Calculated properties

| formula | space group | system | method | remark | result |
|---|---|---|---|---|---|
| wurtzite AlN | P63mc | Ca on Al's site next to Sc on Al's site, charge +1, spin 1, about Cs symmetry, nucleus: Al with 4 N at 1.85 to 1.91 Å, 1.91 Å from the atom with the most spin, mean of 2 alike | PBEsol on HSE06 geometries | the isotropic part lacks core polarization | isotropic hyperfine parameter a for ²⁷Al -9.75 MHz; b(²⁷Al) = (A∥ − A_iso)/2 0.19 MHz |
| R3m γ-InSe with 2% Si_In (Si concentration 3.4×10²⁰ cm⁻³) | - | bulk layered crystal, periodic neutral dopants, site beside 3 Se and 1 In (lower half of its layer, along z), undoped r2SCAN+rVV10 lattice, site symmetry 3m, no SOC | LAK on r²SCAN+rVV10 geometries | not checked against measurements; another form is close in energy, and other methods may prefer it | Fermi energy measured from the bottom of the conduction band for rigid filling of the undoped host bands with as many electrons 0.608 eV; electronic density of states at EF from the undoped band structure, rigidly filled with the same number of conduction electrons 4e+21 per eV per cm³ |
| hydroxylated α-Al2O3 (0001) with a bridging OH density of 15.3 nm⁻² | - | reaction O-H* + GeBr4 → O-GeBr3* + HBr (first ligand exchange), 1.37 nm² surface cell | r²SCAN+rVV10 | - | top of the slab's occupied states referenced to vacuum before the step -5.57 eV; pre-reaction slab LUMO (vs. vacuum) -0.60 eV; position of the slab's highest filled level on the vacuum scale following the reaction and release of any volatile product -6.10 eV; slab ε_LUMO referenced to the vacuum level (after the step, any evolved gas removed) -3.30 eV |
| Al | Fm-3m | Hf on Al's site | RPBE on r²SCAN geometries | not checked against measurements | heat of solution of Hf from bulk hafnium -0.77 eV |
| hydrogenated amorphous silicon, with 10% H (modelled as H12Si108) | - | reaction Si-H + H2S → Si-SH + H2 of one molecule with one Si-H bond, mean over 3 typical bonds | rev-vdW-DF2 on r²SCAN+rVV10 geometries | barely checked against measurements; a learned potential made the glass; some cells of the glass have a lower form; probably about 0.2 eV too low, to judge by coupled cluster on molecules | transition state energy ETS (referenced to the free gas and pristine glass) 1.66 eV |
| amorphous InGaZnO_x (In/Ga/Zn molar ratio 1/1/2) | - | Zn atom (bonded to 4 O; 2.56 Å from the defect) at interstitial H (charge -1; as a hydroxyl; nearest metals Zn at 2.5 Å, Zn at 2.6 Å, Zn at 2.6 Å, Zn at 2.6 Å and In at 2.7 Å) | DFT-r2SCAN | such values missed their lab check; a learned potential made the glass; it may ionize in a larger cell; metals trap two of the electrons, and in HSE06 such forms are almost never as stable as charge +1; includes a lasting rearrangement of the glass | ⁶⁷Zn C_Q 26.9 MHz; ηQ 0.45 |
| Sn ad-cluster of 6 atoms on Pt(111) | - | prior to any reaction with the substrate | r²SCAN+rVV10 | this method missed its lab check; a larger cell may hold a lower, longer shape; the program warned about an electronic state | ΔE(upright or heaped − flat-lying) 1.80 eV |
| periclase (magnesium monoxide) | - | Ti_Mg-B_Mg pair, most stable configuration of each charge state | DFT-HSE06 | the supercell may bias an open shell's anisotropy; not checked against measurements | biaxial strain coefficient of the defect formation energy ((001) plane, tensile positive), lowest value over all orientations, charge state +1, Fermi energy at the valence-band edge -101 meV/%; maximum dE_f/dε over defect orientations for biaxial tensile strain in the (001) plane, q = +1, EF at the VBM -88 meV/%; rate of change of the formation energy with uniaxial-stress tensile strain along [110], q = +1, Fermi energy at the valence band edge, lowest value over orientations -74 meV/%; max ∂E_form/∂ε for [110] uniaxial stress, tension positive, maximum taken over orientations, charge state q = +1, εF = VBM -10 meV/% |
| a-Al2O3-coated a-SiO2 | - | O atom (bonded to 4 Al at 1.82 to 1.99 Å; 4.8 Å from the defect's centre; 1.6 Å into the amorphous Al2O3 from the interface) at an O vacancy with added 2 F (charge 0; 1.8 Å into the amorphous Al2O3 from the interface) in a stack | r²SCAN ΔSCF on HSE06 geometries | atoms' shifts narrowly missed their lab check; one small model of the interface; includes a wider rearrangement of the stack | O 1s CLS vs. mean BE inside defect-free a-Al2O3 0.34 eV |
| gas-phase dissociation Co(CO)(NO)(thf) → Co(CO)(NO) + THF | - | thf: tetrahydrofuran | B2GP-PLYP-D3(BJ)//ωB97X-D3(BJ) | not checked against measurements | bond dissociation energy (BDE) at 0 K 0.57 eV |
| non-crystalline In-Ga oxide of metal composition In:Ga = 3:1 | - | In atom (bonded to 6 O; 3.86 Å from the defect) at an O vacancy with one H 2.3 Å away (charge -1; as H on metal; the missing O was bonded to 3 In; the metals nearest to the vacant site are In at 1.3 Å, In at 2.0 Å, In at 2.5 Å, In at 3.7 Å and In at 3.8 Å) | DFT-r2SCAN | not checked against measurements; a learned potential made the glass; the structure isn't a minimum in HSE06; it may ionize in a larger cell; metals trap two of the electrons, and in HSE06 such forms are almost never as stable as charge +1; without the cell's charged background, about 0.2 eV higher per unit of positive charge; with the core hole its sign may differ | In 1s BE shift (initial state only) vs. mean In BE of the defect-free film -0.59 eV; initial-state In 1s core-level shift (CLS) from the same atom's binding energy in the pristine structure -0.06 eV |
| outward diffusion of F at the Rh(100) surface | - | the most weakly bound atom of an adsorbed layer of 10.4 F atoms/nm² (6 per cell), with the others left on the surface, from its most stable site up to 2.15 Å deep to that on the surface | RPBE on rescaled rev-vdW-DF2 geometries | not checked against measurements; metastable, as a structure with another adatom moved lies lower; the saddle leads to a state with another adatom moved; not the effective barrier, as the route passes a lower minimum that would trap the atom | energy of the saddle point relative to the starting site, without zero-point energy -0.02 eV |